Calculated properties

low-density amorphous InGaZnO₄ (4.75 g/cm³), Zn atom (bonded to 4 O; to 3 O without the defect; 3.82 Å from the defect) at an O vacancy (charge 0; the missing O was bonded to 3 In; nearest metals In at 1.9 Å, In at 2.1 Å, In at 2.4 Å, Ga at 3.3 Å and Ga at 3.6 Å); HSE06 on r2SCAN geometries (remark: such values missed their lab check; a learned potential made the glass); C_Q (e²qQ/h) of ⁶⁷Zn: 37.5 MHz